DFT results

With transition-state theory on rev-vdW-DF2//r2SCAN+rVV10, we obtain for the reaction Ge2H6 → Ge2H5* + H* (with the H going to the surface's N, opening one of the surface's Si-N bonds) on amorphous Si3N4 film surface with NH2 and NH site densities of 4.3 and 4.3 nm⁻², respectively (1.16 nm² surface unit cell, gas-phase pressure of 10 Pa) (remark: this method missed its lab check on sticking probabilities; its edge-sharing tetrahedra may be unusually reactive; one patch of a glass that a learned potential made; the slab has a lower form; with estimated vibrations) an Arrhenius activation energy referenced to the adsorbed state at 250 °C of 0.64 eV, a log10(k/s⁻¹) from the adsorbed state at 250 °C of 6.7, a base-10 logarithm of the reverse rate coefficient in s⁻¹ at 250 °C of 9.8 and a log10(r_fwd / s⁻¹) per site at 250 °C, reverse reaction neglected of -2.1.

With r2SCAN with semicore states, we obtain for an O atom (bonded to 2 In, 1 Ga and 1 Zn at 1.85 to 2.32 Å) in amorphous In-Ga-Zn oxide (In:Ga:Zn = 1:3:6) (defect-free, quenched sample 1) (remark: such values missed their lab check; a learned potential made the glass) a ¹⁷O C_Q of 2.26 MHz.

Calculations on the reaction O-H* + ZrCl4 → O-ZrCl3* + HCl (first ligand exchange) on Si(100)-(2×1), with one OH and one H on each dimer, and every OH on the same side of the row (1.18 nm² cell) with HSE06-D3(BJ)//r2SCAN+rVV10 (remark: its k-points omit Γ, so the gap may be too wide) yield a slab LUMO energy relative to vacuum after the reaction step (any gaseous product removed) of -4.28 eV.

With harmonic transition-state theory on r2SCAN+rVV10//rev-vdW-DF2, we obtain for the reaction WOCl* → WO* + Cl* on Si-terminated tetragonal WSi2(112) (remark: the same calculation in rev-vdW-DF2 missed its lab check on barriers) a log10 k_fwd (s⁻¹) at 200 °C of 6.0, a log10 k_fwd (s⁻¹) at 300 °C of 7.1, a log10 k_fwd (s⁻¹) at 400 °C of 7.9 and a log10 of the reverse reaction rate per site in s⁻¹ at unit coverages and 300 °C of 8.3.